Calculated properties

Q: What does HISS give for a regular As-As bond near the interface of Al2O3 on As-terminated In0.5Ga0.5As(001) (1.2 Å into the In0.5Ga0.5As from interface 1, the upper As-terminated (001) face of In0.5Ga0.5As against Al2O3, total charge 0, reaction: among the atoms of As-As + H2O, a step that breaks As-Al and O-H and forms As-H) (remark: one path at one site in one model; a more direct path may be much lower; not checked against measurements)?
A: The forward barrier is 0.56 eV and the reverse barrier is 1.08 eV.

Task: estimate the r²SCAN result for a Zn atom (bonded to 4 O; 3.58 Å from the defect) at an O vacancy holding one H (charge -1; as H on metal; the missing O was bonded to 1 Ga and 2 Zn; nearest metals Ga at 1.9 Å, Zn at 2.0 Å, Zn at 2.5 Å, Zn at 3.5 Å and Zn at 3.6 Å) in a-In–Ga–Zn–O with cation ratio In:Ga:Zn = 1:1:4 (remark: such values missed their lab check; a learned potential made the glass; metals trap two of the electrons, and in HSE06 such forms are almost never as stable as charge +1; includes a lasting rearrangement of the glass; the sign means little, as η is near 1).
Answer: quadrupole coupling C_Q of ⁶⁷Zn -12.9 MHz and field-gradient asymmetry η 1

Q: What does DFT-LDA give for monoclinic (P21/c) Hf0.5Zr0.5O2 with Ba on 3.12% of the cation sites and compensating vacancies on 1.56% of the O sites (clamped to the polar phase's (001) plane at +3% biaxial strain, in its own lowest orientation, one quasi-random Zr16Hf15BaO63 cell) (remark: not checked against measurements)?
A: The shortest edge of the pseudocubic cell is 5.062 Å, the middle edge of the pseudocubic cell is 5.149 Å and the longest edge of the pseudocubic cell is 5.374 Å.

Task: estimate the r2SCAN+rVV10 result for benzotriazole adsorbed on β-Si3N4(0001) with 6.0 NH2 and 6.0 NH per nm² (coverage 0.67 per nm², intact).
Answer: net Bader charge on the adsorbate -0.06 e and vacuum level shift on adsorption 0.61 eV

Task: estimate the ωB97M-V//ωB97X-D3(BJ) result for the gas-phase ligand exchange MoO2Cl2 + Zn(C2H5)2 → MoO2(C2H5)Cl + Zn(C2H5)Cl.
Answer: Eckart tunneling factor at the highest transition state (100 °C) 1, Eckart tunneling factor at the highest transition state (200 °C) 1, Eckart tunneling factor at the highest transition state (300 °C) 1 and Eckart tunneling factor at the highest transition state (400 °C) 1

Q: What does r²SCAN give for bcc tungsten (110) surface beneath a thin WO3 film quenched from the melt (layer loading 42 atoms per square nanometre, mean of 2 model structures, 114 Å² cell in plane) (remark: a learned potential made the layer)?
A: The mean W-O bond length between added atoms and the substrate is 2.10 Å and the mean W-W bond length between added atoms and the substrate is 3.00 Å.

Q: What does r²SCAN give for an O atom (bonded to 3 In and 1 Zn; 3.84 Å from the defect) at interstitial H (charge +1; as a hydroxyl; nearest metals Zn at 2.5 Å, In at 2.5 Å, In at 2.7 Å, In at 2.7 Å and In at 2.8 Å) in amorphous indium zinc oxide with an atomic In:Zn ratio of 1:2 (remark: not checked against measurements; a learned potential made the glass; without the cell's charged background, about 0.2 eV higher per unit of positive charge; with the core hole its sign may differ)?
A: The initial-state O 1s binding-energy shift (relative to its element's mean in the defect-free film) is -0.23 eV and the initial-state O 1s binding-energy shift (relative to the same atom without the defect) is 0.07 eV.

Q: What does scalar-relativistic r2SCAN give for the yttrium–technetium neutral-atom pair in isolation (lowest-energy state found, separate α and β spatial orbitals)?
A: The expectation value of S² (0.3 Å apart) is 0.00, the expectation value of S² (0.35 Å apart) is 2.00, the expectation value of S² (0.4 Å apart) is 1.00, the expectation value of S² (0.45 Å apart) is 0.73, the expectation value of S² (0.5 Å apart) is 0.73 and the expectation value of S² (0.6 Å apart) is 0.18.

Q: What does PBEsol on rescaled r2SCAN geometries (VASP) give for gallium substituting for silicon at a (0001) quadruple Shockley-type stacking fault, (4,4) in Zhdanov notation, in SiC (carborundum) (space group P63mc) (4H, Zhdanov symbol read toward the Si-face, q = -1, referenced to its hexagonal site in bulk on the low-energy side of the polar stacking fault) (remark: not checked against measurements; uncertain by about 0.01 eV from the potential step across the fault)?
A: The site energy (0.9 Å from the fault's middle towards the anion face, in hexagonal stacking) is 0.129 eV and the site energy (1.6 Å from the fault's middle towards the cation face, in cubic stacking) is 0.192 eV.

Task: estimate the harmonic transition-state theory on r2SCAN+rVV10//rev-vdW-DF2 result for the reaction cyclo[CH(CH2CH3)CH2CH2CH2CH2]* → cyclo[C(CH2CH3)CH2CH2CH2CH2]* + H* on Ni(111) (remark: the same calculation in rev-vdW-DF2 missed its lab check on barriers).
Answer: log10 of the forward rate constant in s⁻¹ (200 °C) 2.2, log10 of the forward rate constant in s⁻¹ (300 °C) 4.0, log10 of the forward rate constant in s⁻¹ (400 °C) 5.3, log10 of the backward rate constant in s⁻¹ (300 °C, per site at unit coverages) 8.2 and log10 of the reaction probability per collision from the gas (300 °C) -4.9

Task: estimate the CCSD(T)//ωB97X-D3(BJ) result for gaseous AsCl2(OEt) (name: dichloro(ethoxy)arsine) (remark: not checked against measurements).
Answer: vertical ionization energy 10.60 eV, adiabatic electron affinity 1.28 eV and anion vertical detachment energy 3.30 eV

Task: estimate the HSE06-D3(BJ)//r2SCAN+rVV10 result for the reaction W(CO)6 → W(CO)5* + CO on non-crystalline Al2O3 with 7.2 surface OH groups per square nanometer (simulation cell cross-section 1.11 nm²) (remark: r2SCAN+rVV10 missed its lab check on barriers; one patch of a glass that a learned potential made; other bonds change too; the slab has a lower form).
Answer: transition-state energy (relative to the separated reactants) 0.47 eV

Q: What does PBEsol on r2SCAN+rVV10 geometries give for Al(Hf) substitutional point defect at the 180° domain wall with (110) wall plane in FE orthorhombic Pca2_1 HfO2 (with the tetragonal pattern reversed and the polar layers in register, charge -1, defect at (0, 0, 0) of the non-polar parent's cell, one defect per 73 Å² of wall, wall moving with oxygen crossing the cation plane) (remark: not checked against measurements; depends on the cell's width; a lower path may be missing; uncorrected for its images' field, which can attract the wall)?
A: The barrier for the wall to step through the defect (easier direction) is 0.260 eV, the barrier for the wall to step through the defect (harder direction) is 0.403 eV, the highest overall climb for the wall to pass the defect (easier direction) is 0.403 eV and the highest overall climb for the wall to pass the defect (harder direction) is 0.447 eV.

Task: estimate the rev-vdW-DF2 on r2SCAN+rVV10 geometries result for one Ar atom in hydrogenated amorphous silicon nitride (SiN:H) with 20% H (modelled as Si44N62H26) (remark: not checked against measurements; the glass is a bond-switching model).
Answer: solution energy at the lowest site (from the free gas, negative if bound, median over 5 cells) 0.30 eV

Q: What does r2SCAN+rVV10 give for the band of the symmetric C-H stretch of CH3 bonded to N (6 modes per cell) at the reacting site after the step Si-H* + Hf(NMe2)4 → Si-Hf(NMe2)3* + HNMe2 on H:Si0.5Ge0.5(100)-2×1 with both atoms of every dimer singly H-terminated (supercell cross-section 1.2 nm²) (remark: one random arrangement of the alloy; the product may have lower forms)?
A: The harmonic wavenumber of the band's lowest mode is 2917 cm-1, the harmonic wavenumber of the band's highest mode is 2946 cm-1, the harmonic wavenumber (as seen by a field normal to the surface) is 2942 cm-1 and the harmonic wavenumber (as seen by a field parallel to the surface) is 2937 cm-1.

Q: What does scalar-relativistic ωB97M-V give for the copper–technetium neutral-atom pair in isolation (lowest-energy state found, classical scattering from the repulsive branch, as a function of c.m. collision energy) (remark: not checked against measurements)?
A: The momentum-transfer cross section (at 100 eV) is 3.89 Å², the momentum-transfer cross section (at 300 eV) is 2.46 Å², the momentum-transfer cross section (at 1000 eV) is 1.39 Å² and the momentum-transfer cross section (at 3000 eV) is 0.757 Å².

Task: estimate the BEEF-vdW on rescaled rev-vdW-DF2 geometries result for Ni substituting for one Mo atom in the first layer of the Mo(110) surface (remark: the same calculation in rev-vdW-DF2 missed its lab check on pure metals).
Answer: substitution energy (Ni taken from ferromagnetic solid Ni, Mo returned to solid Mo) -0.09 eV and segregation energy (from the like site 4.4 Å deep, negative if this site is favored) -0.92 eV

Task: estimate the optB88-vdW//rev-vdW-DF2 result for (CH3)3CNH2 adsorbed on N-terminated ε-TaN(10-11) (remark: the same calculation in rev-vdW-DF2 missed its lab check).
Answer: adsorption energy (negative if bound) -2.07 eV and formation energy (against CH4(g), NH3(g) and H2(g)) 0.53 eV

Q: What does PBE0-D3(BJ)//ωB97X-D3(BJ) give for the gas-phase dissociative electron attachment e⁻ + IrCp(CO)(py) → IrCp(py)⁻ (rearranged) + CO (py: pyridine) (remark: not checked against measurements)?
A: The thermochemical threshold energy at 0 K is 1.29 eV.

Task: estimate the r²SCAN result for F on O's site in cubic Sc2O3 (space group Ia-3) (in its lowest form at each charge) (remark: one charge would lose its carrier to a band; not checked against measurements).
Answer: transition level above valence band (0/-1) 4.54 eV, pressure coefficient of the transition level's height above the valence band (0/-1) 20 meV/GPa and pressure coefficient of the transition level's depth below the conduction band (0/-1) -12 meV/GPa

Task: estimate the r²SCAN result for Ti_Al at the Σ3 (111)[1-10] STGB in CsCl-type IrAl (one solute per 0.62 nm² of boundary area) (remark: not checked against measurements).
Answer: segregation energy from a substitutional site in bulk IrAl (negative if bound) (most stable site) -0.95 eV

Q: What does r2SCAN on r2SCAN+rVV10 geometries give for a surface O atom (bonded to 3 Ru, and to Ru of the adsorbate; 0.1 Å above the adsorbate-free surface's top heavy atom) beside the adsorbed product of the step Ru(EtCp)2 → Ru(EtCp)* + EtCp* on Ru(0001) with a quarter monolayer of atomic oxygen adsorbed at hcp hollows in a (2×2) arrangement (coverage = 0.99/nm2) (remark: the product may have lower forms)?
A: The Bader charge of O (ground state) is -0.92 e and the Bader charge of O (with the core hole, counting its charge) is -0.69 e.

Task: estimate the ωB97M-V//ωB97X-D3(BJ) result for the gas-phase ion-pair formation e⁻ + InH2(NEt2) → InH(NEt2)⁺ + H⁻ + e⁻ (remark: not checked against measurements).
Answer: thermochemical threshold energy at 0 K 8.28 eV

Task: estimate the r2SCAN+rVV10 result for Y,F-codoped polar orthorhombic ZrO2 (Pca2₁) with Y on 3.12% of cation sites and F on 1.56% of anion sites (zero stress, one Zr31YO63F special quasirandom structure (SQS)).
Answer: mean static permittivity (at fixed strain) 24.7, static permittivity along the long axis a (at fixed strain) 21.1, static permittivity along b (at fixed strain) 26.5 and static permittivity along the polar axis c (at fixed strain) 26.6